First-principles data

Compound & Case & Functional & Remark & D_0 [eV] \\
\hline
gas-phase dissociation CuCl(SMe2) → Cu(SMe2) + Cl & - & ωB97M-V//ωB97X-D3(BJ) & not checked against measurements & 5.00 \\
gas-phase dissociation AlH3(NMe3) → AlH3 + NMe3 & - & B2GP-PLYP-D3(BJ)//ωB97X-D3(BJ) & not checked against measurements & 1.38 \\
gas-phase dissociation GaEt → Ga + C2H5 & - & CCSD(T)//ωB97X-D3(BJ) & not checked against measurements & 2.43 \\
the gas-phase dissociation MoO2(acac)2 → MoO(acac)2 + O & acac: acetylacetonato & PBE0-D3(BJ)//ωB97X-D3(BJ) & not checked against measurements & 5.25 \\
loss of OH from WF$_3$(OH) to give WF$_3$ in the gas phase & - & CCSD(T)//ωB97X-D3(BJ) & not checked against measurements; a ground state's spin is unsure & 4.60 \\
gas-phase dissociation GaMeCl2 → GaMeCl + Cl & - & r²SCAN-D4//ωB97X-D3(BJ) & not checked against measurements & 4.34 \\
splitting of a free RhOF$_2$ molecule into neutral RhOF and F fragments & - & ωB97M-V//ωB97X-D3(BJ) & not checked against measurements & 3.16 \\
the gas-phase dissociation Cu(thd) → Cu + thd & thd: 2,2,6,6-tetramethyl-3,5-heptanedionato & B2GP-PLYP-D3(BJ)//ωB97X-D3(BJ) & not checked against measurements & 3.58 \\